Computed values

r2SCAN gives La2MgZrO6 (P21/c) an enthalpy of formation of -3.60 eV per atom. r2SCAN+rVV10 gives NaLiBe2F6 (C2/c) an enthalpy of formation of -3.41 eV per atom. r2SCAN predicts that MgCuGa (F-43m) has an enthalpy of formation of -0.09 eV per atom. r2SCAN gives NaLiNi2F6 (Pc) an enthalpy of formation of -2.57 eV per atom.